Ba2AsBr in R-3m
functional: r2SCAN+rVV10
orientation-averaged dn/dp: 36.07 10⁻³ per GPa
maximum stress-optic constant C: 14.68 per TPa
largest longitudinal-mode acousto-optic figure of merit: 81.4 10⁻¹⁵ s³/kg

Ra2SbI in R-3m
functional: r2SCAN+rVV10
orientation-averaged dn/dp: 48.92 10⁻³ per GPa
maximum stress-optic constant C: 30.38 per TPa
largest longitudinal-mode acousto-optic figure of merit: 138.4 10⁻¹⁵ s³/kg
maximum Brillouin figure of merit n⁷p²/(ρv): 1140.9 10⁻⁹ m² s/kg

K2CdI2F2 in I4/mmm
functional: r2SCAN+rVV10
orientation-averaged dn/dp: 27.18 10⁻³ per GPa
maximum stress-optic constant C: 10.08 per TPa
largest longitudinal-mode acousto-optic figure of merit: 29.1 10⁻¹⁵ s³/kg

Hg5Ca7O6Br12 in Pm
functional: r2SCAN+rVV10
orientation-averaged dn/dp: 22.45 10⁻³ per GPa
maximum stress-optic constant C: 30.9 per TPa
largest longitudinal-mode acousto-optic figure of merit: 30.55 10⁻¹⁵ s³/kg
maximum Brillouin figure of merit n⁷p²/(ρv): 711.3 10⁻⁹ m² s/kg

Cs2TeSe2S2 in C2/m
functional: r2SCAN+rVV10
orientation-averaged dn/dp: 63.65 10⁻³ per GPa
maximum stress-optic constant C: 157.9 per TPa
largest longitudinal-mode acousto-optic figure of merit: 709.04 10⁻¹⁵ s³/kg
maximum Brillouin figure of merit n⁷p²/(ρv): 5669 10⁻⁹ m² s/kg

boron trioxide-I
functional: r2SCAN+rVV10
orientation-averaged dn/dp: 8.77 10⁻³ per GPa
maximum stress-optic constant C: 6.1 per TPa
largest longitudinal-mode acousto-optic figure of merit: 4.25 10⁻¹⁵ s³/kg
maximum Brillouin figure of merit n⁷p²/(ρv): 204.4 10⁻⁹ m² s/kg

Ba2NI in R-3m
functional: r2SCAN+rVV10
orientation-averaged dn/dp: 16.73 10⁻³ per GPa
maximum stress-optic constant C: 54.95 per TPa
largest longitudinal-mode acousto-optic figure of merit: 24.1 10⁻¹⁵ s³/kg
maximum Brillouin figure of merit n⁷p²/(ρv): 811 10⁻⁹ m² s/kg

Li2NaSb in Fm-3m
functional: r2SCAN+rVV10
orientation-averaged dn/dp: -13.71 10⁻³ per GPa
maximum stress-optic constant C: 38.9 per TPa
largest longitudinal-mode acousto-optic figure of merit: 40.23 10⁻¹⁵ s³/kg
maximum Brillouin figure of merit n⁷p²/(ρv): 150.1 10⁻⁹ m² s/kg

Cs2CaTe2 in Ibam
functional: r2SCAN+rVV10
orientation-averaged dn/dp: 33.52 10⁻³ per GPa
largest longitudinal-mode acousto-optic figure of merit: 41.9 10⁻¹⁵ s³/kg
maximum Brillouin figure of merit n⁷p²/(ρv): 387.5 10⁻⁹ m² s/kg

Hg3Te2I2 in C2
functional: r2SCAN+rVV10
orientation-averaged dn/dp: 107.89 10⁻³ per GPa
maximum stress-optic constant C: 201.33 per TPa
largest longitudinal-mode acousto-optic figure of merit: 816.1 10⁻¹⁵ s³/kg
maximum Brillouin figure of merit n⁷p²/(ρv): 4244.4 10⁻⁹ m² s/kg

SrCsPSe2S2 in Pnma
functional: r2SCAN+rVV10
orientation-averaged dn/dp: 46.95 10⁻³ per GPa
maximum stress-optic constant C: 16.51 per TPa
largest longitudinal-mode acousto-optic figure of merit: 70.3 10⁻¹⁵ s³/kg
maximum Brillouin figure of merit n⁷p²/(ρv): 900.9 10⁻⁹ m² s/kg

Pb4SeBr6 in Cm
functional: r2SCAN+rVV10
orientation-averaged dn/dp: 52.42 10⁻³ per GPa
maximum stress-optic constant C: 94.49 per TPa
largest longitudinal-mode acousto-optic figure of merit: 290.81 10⁻¹⁵ s³/kg
maximum Brillouin figure of merit n⁷p²/(ρv): 1357 10⁻⁹ m² s/kg

NaAlI4 in P212121
functional: r2SCAN+rVV10
orientation-averaged dn/dp: 90.79 10⁻³ per GPa
maximum stress-optic constant C: 42.07 per TPa
largest longitudinal-mode acousto-optic figure of merit: 158.1 10⁻¹⁵ s³/kg
maximum Brillouin figure of merit n⁷p²/(ρv): 818.1 10⁻⁹ m² s/kg

Na3BP2 in P21/c
functional: r2SCAN+rVV10
orientation-averaged dn/dp: 17.74 10⁻³ per GPa
maximum stress-optic constant C: 87.68 per TPa
largest longitudinal-mode acousto-optic figure of merit: 27.19 10⁻¹⁵ s³/kg
maximum Brillouin figure of merit n⁷p²/(ρv): 1362 10⁻⁹ m² s/kg

ordered CsBr1.5Cl1.5 in Pmc21
functional: r2SCAN+rVV10
orientation-averaged dn/dp: 58.11 10⁻³ per GPa
maximum stress-optic constant C: 140 per TPa
largest longitudinal-mode acousto-optic figure of merit: 165.7 10⁻¹⁵ s³/kg
maximum Brillouin figure of merit n⁷p²/(ρv): 1801.1 10⁻⁹ m² s/kg

AgK2P in Cmcm
functional: r2SCAN+rVV10
orientation-averaged dn/dp: 20.77 10⁻³ per GPa
maximum stress-optic constant C: 71.5 per TPa
largest longitudinal-mode acousto-optic figure of merit: 144.41 10⁻¹⁵ s³/kg
maximum Brillouin figure of merit n⁷p²/(ρv): 705 10⁻⁹ m² s/kg

AgZnMoO4(OH) in Pnma
functional: r2SCAN+rVV10
orientation-averaged dn/dp: 13.43 10⁻³ per GPa
maximum stress-optic constant C: 8.85 per TPa
largest longitudinal-mode acousto-optic figure of merit: 15.25 10⁻¹⁵ s³/kg
maximum Brillouin figure of merit n⁷p²/(ρv): 664 10⁻⁹ m² s/kg

InNaTe2 in I-42d
functional: r2SCAN+rVV10
orientation-averaged dn/dp: 44.12 10⁻³ per GPa
largest longitudinal-mode acousto-optic figure of merit: 71.61 10⁻¹⁵ s³/kg
maximum Brillouin figure of merit n⁷p²/(ρv): 676.6 10⁻⁹ m² s/kg

SrBaNH in P3m1
functional: r2SCAN+rVV10
orientation-averaged dn/dp: 25.62 10⁻³ per GPa
maximum stress-optic constant C: 49.25 per TPa
largest longitudinal-mode acousto-optic figure of merit: 45.64 10⁻¹⁵ s³/kg
maximum Brillouin figure of merit n⁷p²/(ρv): 1514 10⁻⁹ m² s/kg

Cs2Te2S in Cc
functional: r2SCAN+rVV10
orientation-averaged dn/dp: 168.01 10⁻³ per GPa
maximum stress-optic constant C: 272.19 per TPa
largest longitudinal-mode acousto-optic figure of merit: 3300 10⁻¹⁵ s³/kg
maximum Brillouin figure of merit n⁷p²/(ρv): 15888.6 10⁻⁹ m² s/kg

TiCs2OF4 in P4mm
functional: r2SCAN+rVV10
orientation-averaged dn/dp: 20.57 10⁻³ per GPa
maximum stress-optic constant C: 25.5 per TPa
largest longitudinal-mode acousto-optic figure of merit: 48.57 10⁻¹⁵ s³/kg
maximum Brillouin figure of merit n⁷p²/(ρv): 286 10⁻⁹ m² s/kg

NbAcO4 in I41/a
functional: r2SCAN+rVV10
orientation-averaged dn/dp: 5.34 10⁻³ per GPa
maximum stress-optic constant C: 23.7 per TPa
largest longitudinal-mode acousto-optic figure of merit: 3.26 10⁻¹⁵ s³/kg
maximum Brillouin figure of merit n⁷p²/(ρv): 140.8 10⁻⁹ m² s/kg

InAuS2 in R-3m
functional: r2SCAN+rVV10
orientation-averaged dn/dp: 6.84 10⁻³ per GPa
largest longitudinal-mode acousto-optic figure of merit: 4.79 10⁻¹⁵ s³/kg
maximum Brillouin figure of merit n⁷p²/(ρv): 169.8 10⁻⁹ m² s/kg

PbFCl-type barium hydride bromide
functional: r2SCAN+rVV10
orientation-averaged dn/dp: 17.10 10⁻³ per GPa
maximum stress-optic constant C: 6.92 per TPa
largest longitudinal-mode acousto-optic figure of merit: 13.41 10⁻¹⁵ s³/kg
maximum Brillouin figure of merit n⁷p²/(ρv): 210 10⁻⁹ m² s/kg